Calculated properties

silicon-I, F_i–F_i complex, charge-state-specific ground-state geometry; r2SCAN meta-GGA; V_rel (q = 0) 14.7 Å³; (dE_f/dε_∥)_min over orientations, (001) biaxial strain, tension positive, q = 0 -240 meV/%; maximum dE_f/dε over defect orientations for biaxial tensile strain in the (001) plane, charge state 0 -49 meV/%; strain derivative of the defect formation energy for uniaxial stress along [110] (tensile strain positive), charge state 0, minimum over defect orientations -229 meV/%; dE_f/dε for uniaxial stress ∥ [110] (ε > 0 in tension, q = 0, max. over orientations) 5 meV/%
zinc-blende silicon carbide, Na_i, at the lowest point of the migration energy curve; DFT (PBEsol) (remark: not checked against measurements); Ω_rel for q = +1 with E_F at the valence-band maximum 14.5 Å³; relaxation volume for q = +1, E_F at the CBM 13.9 Å³
HfSiO4 (I41/amd), Cu on Hf's site, in its lowest form at each charge; r2SCAN meta-GGA (remark: not checked against measurements); Ω_rel for q = -3 with E_F at the valence-band maximum 9.3 Å³; relaxation volume for q = -3, E_F at the CBM -2.7 Å³; sensitivity of the defect formation energy to biaxial tensile strain in the (001) plane, charge state -3, electron chemical potential at the VBM -112 meV/%; strain sensitivity of the charged-state formation energy at the VBM, q = -3, uniaxial tensile stress along [100], signed per unit tensile strain -53 meV/%
ferroelectric orthorhombic hafnia, N_O–Si_Hf complex, charge-state-specific ground-state geometry; DD-r2SCAN (remark: not checked against measurements); Ω_rel for q = +1 with E_F at the valence-band maximum 1.8 Å³; relaxation volume for q = +1, E_F at the CBM 3.6 Å³; sensitivity of the defect formation energy to biaxial tensile strain in the (001) plane, charge state +1, electron chemical potential at the VBM 27 meV/%; strain sensitivity of the charged-state formation energy at the VBM, q = +1, uniaxial tensile stress along [100], signed per unit tensile strain -16 meV/%
monoclinic IGZO (P2/m), Ga_Zn–N_O complex, ordered cation distribution, stable (not metastable) configuration for each charge state; r2SCAN meta-GGA (remark: not checked against measurements); V_rel (q = 0) -0.6 Å³; strain derivative of the formation energy in charge state 0 under tensile biaxial strain in the (001) plane 38 meV/%; formation energy change per unit tensile strain under [100] uniaxial stress, defect charge 0 13 meV/%
C54 TiSi2 (Fddd), Ta on Ti's site; RPBE (remark: not checked against measurements); relaxation volume ΔV_rel 1.1 Å³; slope of the defect formation energy versus biaxial strain in the (001) plane (tensile positive) -19 meV/%; formation energy change per unit tensile strain under [100] uniaxial stress -11 meV/%
MnP-type nickel monosilicide (Pnma), Ru_Ni–V_Ni complex, at the lowest point of the migration energy curve; r2SCAN meta-GGA (remark: a rival form or path lies close; not checked against measurements); relaxation volume ΔV_rel 1.4 Å³
beta-Si3N4 (P63/m), Sb on Si's site, in its lowest form at each charge; r2SCAN meta-GGA (remark: not checked against measurements); Ω_rel for q = +1 with E_F at the valence-band maximum 9.9 Å³; relaxation volume for q = +1, E_F at the CBM 12.2 Å³; sensitivity of the defect formation energy to biaxial tensile strain in the (001) plane, charge state +1, electron chemical potential at the VBM -243 meV/%; strain derivative of the defect formation energy for uniaxial stress along [100] (tensile strain positive), charge state +1, E_F at the VBM, minimum over defect orientations -84 meV/%; upper limit over orientations of the formation energy vs. tensile strain slope, uniaxial stress along [100], charge +1, Fermi energy at the valence band edge -62 meV/%
corundum (aluminum oxide), Ta_Al, charge-state-specific ground-state geometry; r2SCAN meta-GGA (remark: not checked against measurements); V_rel (q = 0) 10.7 Å³
diamond (carbon), Si_i, at the lowest point of the migration energy curve; r2SCAN meta-GGA (remark: this method missed its lab check); V_rel (q = 0) 19.6 Å³
monoclinic zirconium dioxide (P2_1/c), Nb_Zr–V_Zr complex, at the lowest point of the migration energy curve; DFT (PBEsol) (remark: a rival form or path lies close; not checked against measurements); Ω_rel for q = -3 with E_F at the valence-band maximum 6.2 Å³; relaxation volume for q = -3, E_F at the CBM 3.4 Å³
cubic tungsten (Im-3m), C_i, lowest-energy site, C coordinated by 6 W; r2SCAN meta-GGA (remark: rough, from a coarse k-mesh); relaxation volume ΔV_rel 8.5 Å³